Calculated properties

According to transition-state theory on r2SCAN+rVV10, the reaction O-H* + SiMe3(NHSiMe3) → O-SiMe3* + SiMe3(NH2) (first ligand exchange) on SiO2(101) surface (α-cristobalite) bearing 4.9 OH/nm² as single silanols (1.63 nm² cell) (remark: this method missed its lab check on barriers) has a log10 of the rate constant of crossing the barrier in s⁻¹ (from the adsorbed state, 100 °C) of 0.7, a log10 of the rate constant of crossing the barrier in s⁻¹ (from the adsorbed state, 200 °C) of 3.1, a log10 of the rate constant of crossing the barrier in s⁻¹ (from the adsorbed state, 300 °C) of 4.7 and a log10 of the rate constant of crossing the barrier in s⁻¹ (from the adsorbed state, 400 °C) of 5.8.

At the DFT (r2SCAN) level, a defect pair of a selenium monovacancy and substitutional molybdenum on the tungsten site in 2H-WSe2 (2H polytype, at the measured lattice, charge 0) (remark: such values missed their lab check, which had only other elements) shows an initial-state W 4f binding-energy shift from the perfect crystal (mean over 2 atoms 2.5 Å from the defect's centre) of 0.05 eV, an initial-state Se 3d binding-energy shift from the perfect crystal (mean over 2 atoms 2.6 Å from the defect's centre) of -0.02 eV, an initial-state Se 3d binding-energy shift from the perfect crystal (one atom 2.8 Å from the defect's centre) of -0.11 eV, an initial-state Se 3d binding-energy shift from the perfect crystal (mean over 2 atoms 3.4 Å from the defect's centre) of 0.01 eV, an initial-state W 4f binding-energy shift from the perfect crystal (mean over 2 atoms 3.5 Å from the defect's centre) of 0.04 eV and an initial-state Se 3d binding-energy shift from the perfect crystal (mean over 2 atoms 3.5 Å from the defect's centre) of 0.08 eV.

According to PBEsol ΔSCF on r2SCAN geometries, a zirconium self-interstitial in baddeleyite (ZrO2) (charge +2, atom: Zr with 7 O at 2.12 to 2.48 Å and 2 Zr at 2.56 to 2.82 Å, part of the defect) (remark: such values missed their lab check, which had only other elements) has a core-level Zr 3d binding-energy shift (relative to the perfect crystal) of -1.54 eV.

At the r2SCAN+rVV10//rev-vdW-DF2 level, the surface reaction CH3NHC_ads → CH3NC_ads + H_ads on CoAl(110), Al/Co termination (remark: the same calculation in rev-vdW-DF2 missed its lab check; the slab's lower magnetic state isn't used) shows an activation barrier from the adsorbed reactant of 1.34 eV.